Calculated properties

Crystal  Symmetry  Case  Method  Remark  Result
hydroxylated (101) surface of α-cristobalite SiO2, 4.9 OH nm⁻², all single silanols  -  reaction O-Hf(OMe)3* + H2O + H2O → O-Hf(OH)(OMe)2* + MeOH + H2O (co-reactant's ligand exchange; following O-H* + Hf(OMe)4 → O-Hf(OMe)3* + MeOH; the grafted Hf is bonded to one O and one OH of the surface), 1.63 nm² surface cell  transition-state theory on RPBE//r2SCAN+rVV10  r2SCAN+rVV10 missed its lab check on barriers; a lower path may exist; the products lie above the transition state  log10 of the rate constant of crossing the barrier in s⁻¹ (from the adsorbed state, 100 °C) 10.3; log10 of the rate constant of crossing the barrier in s⁻¹ (from the adsorbed state, 200 °C) 10.8; log10 of the rate constant of crossing the barrier in s⁻¹ (from the adsorbed state, 300 °C) 11.2; log10 of the rate constant of crossing the barrier in s⁻¹ (from the adsorbed state, 400 °C) 11.5
Al adatom on Al/Ti-terminated Cmmm Al2Ti(010)  -  ideally cut slab, most stable surface termination, lattice constants b > a  PBEsol  not checked against measurements  effective formation energy (against the bulk, stoichiometric crystal at 300 °C) 0.95 eV
amorphous 1:2:1 indium-gallium-zinc oxide  -  random O atom, defectless  LAK with a full core hole on r2SCAN geometries  such values missed their lab check; a learned potential made the glass  centroid of the O K-edge absorption (over 528 to 548 eV, with 1 eV broadening, calibrated to ZnO's measured peak, highest of 32 sites) 539.08 eV; scatter (1σ) of the centroid of the O K-edge absorption (over 32 sites) 0.29 eV; centroid of the O K-edge absorption (over 528 to 548 eV, with 1 eV broadening, calibrated to ZnO's measured peak, mean over the 3 sites where it's bonded to 2 Ga and 1 Zn) 538.62 eV; centroid of the O K-edge absorption (over 528 to 548 eV, with 1 eV broadening, calibrated to ZnO's measured peak, mean over the 4 sites where it's bonded to 2 In and 1 Ga) 538.44 eV; centroid of the O K-edge absorption (over 528 to 548 eV, with 1 eV broadening, calibrated to ZnO's measured peak, mean over the 4 sites where it's bonded to 2 In, 1 Ga and 1 Zn) 538.67 eV; centroid of the O K-edge absorption (over 528 to 548 eV, with 1 eV broadening, calibrated to ZnO's measured peak, mean over the 5 sites where it's bonded to 1 In and 2 Ga) 538.45 eV
GaMgLa  P-62m, #189  r2SCAN-relaxed structure  PBEsol + Boltzmann transport with a constant mean free path  not checked against measurements  transverse orbital magnetoresistance Δρ/ρ (averaged over three axes, with field times mean free path at 100 T nm) 2.9 %; transverse orbital magnetoresistance Δρ/ρ (averaged over three axes, with field times mean free path at 1000 T nm) 96 %; longitudinal orbital magnetoresistance Δρ/ρ (averaged over three axes, with field times mean free path at 100 T nm) 0.83 %; longitudinal orbital magnetoresistance Δρ/ρ (averaged over three axes, with field times mean free path at 1000 T nm) 13 %
gaseous BH2(OiPr)  -  name: isopropoxyborane  ωB97M-V without VV10//ωB97X-D3(BJ)  -  dipole moment 1.84 D
β-Si3N4(0001) (6.0 NH2/nm², 6.0 NH/nm²)  -  Hf atom (in C7H13HfN2; bonded to 2 N and 5 C, and to N of the surface) of the adsorbed product of the step N-Hf(C5H5)(NMe2)2* + NH3 → N-Hf(C5H5)(NH2)(NMe2)* + HNMe2 (earlier: HfCp(NMe2)3 binds at N-H and loses NMe2 as HNMe2), coverage 0.67 × 10¹⁴ cm⁻²  HSE06 ΔSCF on r2SCAN+rVV10 geometries  its lab check passed, but had no case like this; its calibration, in a metal, may not carry over; the product may have lower forms; less sure for a transition metal in a compound  core-level Hf 4f7/2 binding energy (from the vacuum level of the adsorbate-free surface, calibrated to one measured line) 19.47 eV
chlorine-covered Si(001) with a (2×1) reconstruction  -  reaction BH3(g) + Cl* → BH2* + HCl(g) (exchange with a surface group; the two bonds swap partners) at a surface Ge atom next to Si, 2.36 nm² supercell  RPBE//r2SCAN+rVV10  not checked against measurements  adsorption energy before reaction (negative if bound) 0.13 eV; reaction energy (from the separated reactants to the separated products) 0.33 eV; reaction energy (from the separated reactants to the adsorbed products, before desorption) 0.45 eV; desorption energy of the gaseous product -0.12 eV
CH3C(NH)NH2 adsorbed on Co(0001)  -  -  r2SCAN+rVV10//rev-vdW-DF2  the same calculation in rev-vdW-DF2 missed its lab check  adsorption energy (negative if bound) -1.64 eV; formation energy (against CH4(g), NH3(g) and H2(g)) 1.54 eV
product-complex minimum on the gas-phase potential energy surface for MoOF4 + HOSiH2OSiH2OH → MoO(OSiH2OSiH2OH)F3 + HF  -  singlet; second reactant: a molecular model of a pair of neighbouring silanols; surface modeled: silica  PW6B95-D3(BJ)//ωB97X-D3(BJ)  not checked against measurements  enthalpy at 298 K relative to the separated reactants -82.6 kJ/mol
bixbyite In2O3  Ia-3, #206  V_In defect, In site, CN = 6 (O), d_avg = 2.19 Å, M = 3 μB (q = +2), 2 μB (q = +1)  DD-r2SCAN  the same atoms are lower as another defect; the spin is unsure; such barriers missed their lab check, and real ones can be far lower  Marcus capture barrier (electron capture at charge +2) 0.36 eV
a single Cu adatom on Cu(111) with Au in a quarter of its top layer  -  -  RPBE  the same calculation in r2SCAN+rVV10 missed its lab check on metal adatoms; the added element's arrangement is assumed  adsorption energy from the free atom (negative if bound) -2.243 eV
interstitial H in amorphous InGaZnO4 of low density (4.75 g/cm³)  -  mean over 6 sites with 1 Ga around the site  HSE06  a learned potential made the glass; not checked against measurements; in r2SCAN it would probably ionise first at some sites  lowest single-hop barrier (charge -1, H moves among the metals) 0.85 eV